Calculated properties

Sr3Ag11 (C2/m), Y substituting for Sr (16-fold site), 1 in 6
functional: optB86b-vdW
remark: doubtful: it includes the strain energy of another functional's geometry
substitution energy E_sub: 0.1 eV

Rb2Li2ZrTe4 (C2), neutral Li vacancy (site 2 of 2), 36-atom cell
functional: DFT-r2SCAN
remark: doubtful: the moment doesn't fit the electron count, so bands are partly filled on this k-mesh
net spin magnetisation per cell: 0.500 μB
largest local spin magnetic moment μ_spin: 0.062 μB

Sc4GaAl3N8 (Cm)
functional: DFT-r2SCAN
a-axis length: 11.42 Å
b lattice parameter: 3.346 Å
length of lattice vector c: 11.43 Å

HfIr2In (I4/mmm, No. 139), neutral iridium on the hafnium site, cell size N_atoms = 32
functional: DFT-HSE06
D(E) averaged from about 0.4 eV below to about 0.4 eV above EF: 0.199 states/eV per atom